Calculated properties

trigonal SnSiTe3 (space group P-31m) | PET-OMAD-S (machine-learned potential) (remark: doubtful: it includes the strain energy of another functional's geometry) | ΔHf: -0.14 eV/atom
tetragonal Zn2CdMg2Te5 (space group I-4m2) | PET-OMAD-S (machine-learned potential) | polycrystalline shear modulus in the Voigt-Reuss-Hill approximation: 15.60 GPa | isotropic Young's modulus in the Voigt–Reuss–Hill (VRH) scheme: 41.43 GPa | C11: 64.77 GPa | C12: 20.71 GPa | C13: 33.71 GPa | C33: 55.03 GPa
orthorhombic Cd3MgTe4 (space group Pmm2), Hg_Cd (site 1 of 2), 1 out of 12 | TPSS (remark: doubtful: it includes the strain energy of another functional's geometry) | substitution energy: 0.60 eV
Pt2Se3Te (space group P1), neutral Pt vacancy (next to 4 Se and 2 Te), 36-atom cell, from the pure elements | MACE-MPA-0 (machine-learned potential) (remark: doubtful: it includes the strain energy of another functional's geometry) | E_form: 1.96 eV
monoclinic CuRuY (space group C2/m), Ca_Y, 1 out of 12 | HSE06 | substitution energy: 0.73 eV
monoclinic TaHf4C3N2 (space group Cm), Va_Hf (q = 0) (site 2 of 4), 30-atom host supercell | r2SCAN | DOS near EF (about ±0.4 eV): 0.183 states/eV per atom
monoclinic ZnTi2O (space group P21/m), Va_Zn (q = 0), 32-atom host supercell | HSE06 | DOS near EF (about ±0.4 eV): 0.505 states/eV per atom
YZrHCl (space group R3m), Sc substituting for Y, 1 in 7 | r2SCAN | cell length a: 3.519 Å | unit-cell edge length c: 22.04 Å | average nearest-neighbor distance at the 3-coordinate dopant site: 2.728 Å | per-atom volume change ΔV/V0: -1.522 %
tetragonal MgK2H4(001) slab (space group I4/mmm), thickness t = 13.4 Å | HSE06 | calculated minimum direct band gap: 3.516 eV
triclinic AgC4NH3I (space group P-1), Va_C (q = 0) (site 4 of 4), 60-atom supercell, referenced to the pure elements | LDA (remark: doubtful: it includes the strain energy of another functional's geometry) | E_form: 3.13 eV
trigonal Na6OTe2(10-10) slab (space group P-3m1), thickness t = 11.8 Å | PBEsol | conduction band minimum below the vacuum level: 3.21 eV
tetragonal AgPt5Si (space group P4/mmm), Ga_Si, 1 out of 4 | r²SCAN+SOC | DOS near EF (about ±0.4 eV): 0.709 states/eV per atom